First-principles data

1. tetragonal cesium superoxide, (001)-oriented surface, 10.7 Å film: PBEsol average nearest-neighbor distance ⟨d_NN⟩ 1.855 Å, slab thickness between the outermost nuclei 8.404 Å, shortest interatomic distance 1.340 Å
2. face-centered cubic platinum, (001)-oriented surface, 5.9 Å film: PBEsol average nearest-neighbor distance ⟨d_NN⟩ 2.727 Å, slab thickness between the outermost nuclei 3.796 Å, shortest interatomic distance 2.727 Å
3. Y3Si2I in P-3m1, trigonal, (11-20)-oriented surface, 6.2 Å film: PBEsol average nearest-neighbor distance ⟨d_NN⟩ 2.839 Å, slab thickness between the outermost nuclei 4.422 Å, shortest interatomic distance 2.694 Å
4. MnP-type NiSi in Pnma, (001) surface, 11.0 Å film: PBEsol average nearest-neighbor distance ⟨d_NN⟩ 2.260 Å, slab thickness between the outermost nuclei 9.571 Å, shortest interatomic distance 2.223 Å
5. hcp Y in P63/mmc, (0001) surface, 8.4 Å film: PBEsol average nearest-neighbor distance ⟨d_NN⟩ 3.434 Å, slab thickness between the outermost nuclei 5.472 Å, shortest interatomic distance 3.434 Å
6. hexagonal molybdenum ditelluride, 2D form, 3 layers: rev-vdW-DF2 average nearest-neighbor distance ⟨d_NN⟩ 2.738 Å, separation of the outermost nuclei along the surface normal 17.75 Å, average interlayer spacing 7.060 Å
7. BeNi3Al2 in Cmmm, orthorhombic, (010)-oriented surface, 18.0 Å film: PBE average nearest-neighbor distance ⟨d_NN⟩ 2.356 Å, slab thickness between the outermost nuclei 16.20 Å, shortest interatomic distance 2.239 Å
8. Ga3AlN4 in P3m1, trigonal, (11-20)-oriented surface, 4.7 Å film: PBEsol average nearest-neighbor distance ⟨d_NN⟩ 1.856 Å, slab thickness between the outermost nuclei 3.257 Å, shortest interatomic distance 1.796 Å
9. TaMo4 in Fmmm, orthorhombic, (010)-oriented surface, 6.7 Å film: LDA average nearest-neighbor distance ⟨d_NN⟩ 2.666 Å, slab thickness between the outermost nuclei 4.635 Å, shortest interatomic distance 2.628 Å
10. β-gallium(II) selenide in P63/mmc, hexagonal, 2D form, 1 layer: PBE+D3(BJ) average nearest-neighbor distance ⟨d_NN⟩ 2.461 Å, separation of the outermost nuclei along the surface normal 4.809 Å, lattice parameter a 3.770 Å
11. MnCoFe4O8 in F-43m, cubic: PBE (remark: doubtful) average nearest-neighbor distance ⟨d_NN⟩ 1.947 Å, mean interatomic distance between cobalt and its 4 nearest neighbouring atoms 1.938 Å
12. ZrReSi in P-62m, (10-10) surface, 18.0 Å film: PBEsol average nearest-neighbor distance ⟨d_NN⟩ 2.567 Å, slab thickness between the outermost nuclei 16.59 Å, shortest interatomic distance 2.423 Å
13. Li2CdZnP2 in R3m, rhombohedral, (11-20)-oriented surface, 4.2 Å film: PBE average nearest-neighbor distance ⟨d_NN⟩ 2.445 Å, slab thickness between the outermost nuclei 2.458 Å, shortest interatomic distance 2.338 Å
14. SnCd2Se2Te in P3m1, trigonal, (11-20)-oriented surface, 4.2 Å film: PBEsol average nearest-neighbor distance ⟨d_NN⟩ 2.631 Å, slab thickness between the outermost nuclei 3.035 Å, shortest interatomic distance 2.531 Å
15. 4H-elemental silver in P63/mmc, hexagonal, (0001)-oriented surface, 7.2 Å film: PBE average nearest-neighbor distance ⟨d_NN⟩ 2.917 Å, slab thickness between the outermost nuclei 4.779 Å, shortest interatomic distance 2.917 Å
16. Ni3Cd2Sn2 in C2/m, monoclinic, (110)-oriented surface, 11.6 Å film: PBE average nearest-neighbor distance ⟨d_NN⟩ 2.572 Å, slab thickness between the outermost nuclei 10.76 Å, shortest interatomic distance 2.520 Å
17. orthorhombic tridymite (SiO2) in C2221, (110) surface, 4.3 Å film: PBEsol average nearest-neighbor distance ⟨d_NN⟩ 1.632 Å, slab thickness between the outermost nuclei 2.264 Å, shortest interatomic distance 1.613 Å
18. hcp Ni in P63/mmc, (0001) surface, 6.1 Å film: PBE average nearest-neighbor distance ⟨d_NN⟩ 2.473 Å, slab thickness between the outermost nuclei 4.031 Å, shortest interatomic distance 2.473 Å
19. rock-salt PbSe in Fm-3m, (001) surface, 6.1 Å film: PBEsol average nearest-neighbor distance ⟨d_NN⟩ 2.794 Å, slab thickness between the outermost nuclei 2.845 Å, shortest interatomic distance 2.794 Å
20. face-centered cubic palladium, (110)-oriented surface, 12.3 Å film: PBEsol average nearest-neighbor distance ⟨d_NN⟩ 2.693 Å, slab thickness between the outermost nuclei 10.80 Å, shortest interatomic distance 2.670 Å
21. hafnium diselenide in P21/c, monoclinic, (001)-oriented surface, 6.6 Å film: r2SCAN average nearest-neighbor distance ⟨d_NN⟩ 2.529 Å, slab thickness between the outermost nuclei 5.673 Å, shortest interatomic distance 2.410 Å
22. La2CoRuO6 in P21/c, (010) surface, 8.6 Å film: PBE average nearest-neighbor distance ⟨d_NN⟩ 2.059 Å, slab thickness between the outermost nuclei 7.708 Å, shortest interatomic distance 1.926 Å
23. GeSb2Se2Te2 in R-3m, rhombohedral, (0001)-oriented surface, 13.0 Å film: PBEsol average nearest-neighbor distance ⟨d_NN⟩ 2.873 Å, slab thickness between the outermost nuclei 10.29 Å, shortest interatomic distance 2.790 Å
24. rock-salt lanthanum arsenide in Fm-3m, cubic, (001)-oriented surface, 12.2 Å film: PBEsol average nearest-neighbor distance ⟨d_NN⟩ 3.000 Å, slab thickness between the outermost nuclei 9.107 Å, shortest interatomic distance 2.973 Å